{"compound": "β-Si₃N₄", "space_group": "P6₃/m", "system": "titanium–boron defect pair (Ti_Si–B_Si), charge 0, spin 1/2, about Cs symmetry, nucleus: N with 1 B at 1.63 Å, 1 Si at 1.78 Å and 1 Ti at 1.96 Å, with the most spin", "method": "HSE", "p-projected spin magnetization within the atom's PAW sphere [electrons]": 0.480}
{"compound": "Ru(acac)2(CO)2 adsorbed on Al/Ru-terminated RuAl(110)", "system": "acac: acetylacetonate", "method": "rev-vdW-DF2", "remark": "this method missed its lab check on binding energies", "harmonic ΔG_ads at 200 °C, 10 Pa [eV]": -1.44, "harmonic ΔG_ads at 300 °C, 10 Pa [eV]": -1.06, "harmonic ΔG_ads at 400 °C, 10 Pa [eV]": -0.69}
{"compound": "amorphous 2:1:1 indium-gallium-zinc oxide", "system": "O atom (neighbours In at 2.08 Å (which has 4 O), In at 2.20 Å (5 O), In at 2.22 Å (5 O), In at 2.23 Å (5 O); 2.3 Å from the defect) at an O vacancy (charge 0; the missing O was bonded to 3 In; nearest metals In at 1.7 Å, In at 1.9 Å, In at 2.3 Å, In at 3.1 Å and Ga at 3.3 Å), broadening of 1 eV, energy axis shifted so the ZnO peak matches experiment", "method": "LAK with a full core hole on r2SCAN geometries", "remark": "such values missed their lab check; a learned potential made the glass", "oxygen K-edge XAS onset (0.25 Mb cross-section threshold) [eV]": 531.12, "E_centroid (O K-edge XAS, 528–548 eV) [eV]": 538.23, "photon energy of the 1st of 3 absorption maxima at the oxygen K edge [eV]": 533.5, "E_peak (O K-edge XAS, 2nd of 3 peaks) [eV]": 537.9, "O K-edge absorption peak energy (3rd of 3 peaks) [eV]": 545.1}
{"compound": "tetragonal HfSiO₄", "space_group": "I4₁/amd", "system": "yttrium–silicon defect pair (Y_Hf–Si_Hf), charge state -1", "method": "r²SCAN", "remark": "such values missed their lab check; the frozen core may make Si's shifts 10 to 20% too large", "initial-state Si 2p core-level binding energy shift relative to the pristine crystal for an atom 1.6 Å from the defect center [eV]": 2.52, "initial-state Si 2p core-level binding energy shift relative to the pristine crystal for an atom 2.8 Å from the defect center [eV]": 0.05, "initial-state Si 2p core-level binding energy shift relative to the pristine crystal for an atom 4.4 Å from the defect center [eV]": -0.82}
{"compound": "theta-Al₂O₃", "system": "hydrogen–nitrogen defect pair (Hᵢ–N_O), most stable geometry for each charge state", "method": "HSE", "remark": "the pair may not be bound; its two charges lie on unlike sites or axes; not checked against measurements", "thermodynamic transition level ε(+2/0) relative to the valence band maximum at a hydrostatic volumetric strain of -1.5% [eV]": 0.747, "thermodynamic transition level ε(+2/0) relative to the valence band maximum at a hydrostatic volumetric strain of +1.5% [eV]": 0.803, "(+2/0) charge transition level above the VBM at -2% biaxial strain in the (001) plane [eV]": 0.559, "(+2/0) charge transition level above the VBM at +2% biaxial strain in the (001) plane [eV]": 0.991, "(+2/0) charge transition level above the VBM at -1% strain under uniaxial stress along [100] [eV]": 0.716, "(+2/0) charge transition level above the VBM at +1% strain under uniaxial stress along [100] [eV]": 0.833}
{"compound": "C", "space_group": "Fd-3m", "system": "O on C's site next to O on C's site, charge +1, spin 1/2, about Cs symmetry, nucleus: C with 3 C at 1.47 to 1.49 Å, with the most spin", "method": "r2SCAN on HSE06 geometries", "remark": "in a test radical the isotropic part was over 25% off the all-electron value", "¹³C Fermi contact term a [MHz]": 217, "axial component b of the carbon-13 hyperfine tensor (A∥ = a + 2b) [MHz]": 78.1}
{"compound": "wurtzite AlN", "system": "zirconium–silicon defect pair (Zr_Al–Si_Al), most stable geometry for each charge state", "method": "DD-r2SCAN", "remark": "not checked against measurements", "relaxation volume in charge state 0 [Å³]": 7.3, "rate of change of formation energy with (001) in-plane biaxial tensile strain at charge 0 [meV/%]": -239, "minimum ∂E_form/∂ε over orientations, uniaxial tension along [100] with lateral relaxation, charge state 0 [meV/%]": -111, "rate of change of the formation energy with uniaxial-stress tensile strain along [100], q = 0, highest value over orientations [meV/%]": -66}
{"compound": "CHCHNH* dissociation to CHCHN* and H* on NiSi(010) with mixed Ni/Si termination (indexed with b < a < c)", "method": "r2SCAN+rVV10//rev-vdW-DF2", "remark": "the same calculation in rev-vdW-DF2 missed its lab check", "transition-state energy relative to the adsorbed reactant [eV]": 1.23}
{"compound": "amorphous 3:2:1 indium-gallium-zinc oxide", "system": "O atom (bonded to 1 In, 1 Ga and 1 Zn; 2.78 Å from the defect) at an O vacancy (charge +2; the missing O was bonded to 1 Ga and 3 Zn; nearest metals Zn at 2.4 Å, Zn at 2.5 Å, Zn at 2.6 Å, Ga at 2.7 Å and In at 3.1 Å)", "method": "LAK on r2SCAN geometries", "remark": "such values missed their lab check; a learned potential made the glass", "C_Q (e²qQ/h) of ¹⁷O [MHz]": 2.88}
{"compound": "amorphous GaZnO_x (Ga/Zn = 5/1)", "system": "O atom (bonded to 3 Ga and 1 Zn at 1.88 to 2.33 Å), defect-free, melt-quenched sample 4", "method": "r²SCAN", "remark": "such values missed their lab check; a learned potential made the glass", "C_Q (e²qQ/h) of ¹⁷O [MHz]": 3.65, "asymmetry parameter η of the electric field gradient tensor": 0.44}
{"compound": "Co(CO)₃(NO) adsorbed on (100)-oriented, Co/Si-terminated CoSi after prior adsorption of 4.3 I atoms per nm²", "system": "slab cell with a surface area of 1.17 nm²", "method": "rev-vdW-DF2", "remark": "this method missed its lab check on clean surfaces; the surface itself rearranges; an adsorbed state may be short-lived; a pose with a barely broken bond is lower; it may split as it lands", "coverage-induced change in adsorption energy from the clean surface (positive if weaker) [eV]": 0.19}
{"compound": "splitting of surface-bound N₂H₄ into 2 surface-bound NH₂ fragments on molybdenum(321) with a pre-existing iodine coverage of 6.3 atoms per nm²", "system": "slab cell with a surface area of 1.11 nm²", "method": "RPBE//rev-vdW-DF2", "remark": "not checked against measurements", "ΔE_rxn (species adsorbed separately) [eV]": -2.61}